Computed values

When the (110) facet of Cd₂OSe in I-42d (film thickness 5.9 Å) is calculated with HISS, the ionization energy is 6.49 eV.
We ran HSE03 on the (100) surface of BaSnNb2O8 in C2/m (13.5 Å film) and found that its ionization energy is 6.74 eV.
We ran r2SCAN+rVV10 on the (11-20) facet of CrLiSe₂ in P-3m1 (film thickness 10.9 Å) and found that its ionization energy is 5.33 eV.
We ran HSE06 on an isolated sheet of As₂CaGe₂ in R-3m (2L) and found that its ionization energy is 3.91 eV.
We ran optB88-vdW on a sheet of WMoS3Se in Pmc21 (3 layers) (remark: doubtful) and found that its ionization energy is 5.92 eV.
When the (010) facet of AgCs₂S₄V in Fddd (film thickness 7.0 Å) is calculated with HSE06, the ionization energy is 4.90 eV.
We ran PBEsol on the (001) facet of BrO₄Tl in Pnma (film thickness 11.4 Å) and found that its ionization energy is 7.55 eV.
We ran HSE12 on the (100) surface of In3Al2P4As in Imm2 (8.1 Å film) and found that its ionization energy is 5.93 eV.
We ran PBEsol+D3 on the (010) facet of AsCdPSi in Cc (film thickness 12.2 Å) and found that its ionization energy is 5.32 eV.
When the (101) facet of Ag₂Br₄Hg in I-42m (film thickness 16.1 Å) is calculated with TASK, the ionization energy is 6.81 eV.
When the (010) surface of K2W2O7 in P21/c (20.6 Å film) is calculated with r2SCAN, the ionization energy is 5.83 eV.
When an isolated sheet of ordered Hf₀.₅Zr₀.₅S₀.₅Se₁.₅ in Cm (layer count 1) is calculated with HSE06+D3, the ionization energy is 6.30 eV.
We ran HSE06 on the (110) facet of CsH₆KSi in F-43m (film thickness 8.6 Å) and found that its ionization energy is 4.91 eV.
When the (010) facet of As₄Ca₅P₄ in C2/m (film thickness 18.1 Å) is calculated with HISS, the ionization energy is 4.24 eV.
When an isolated sheet of SSe₇Sn₃V in Pm (2L) is calculated with HSE06+D3(BJ) (remark: doubtful: this k-mesh is coarse for a metal), the ionization energy is 6.36 eV.
When the (100) facet of double perovskite CuO₆OsSr₂ (film thickness 5.3 Å) is calculated with HSE06, the ionization energy is 5.42 eV.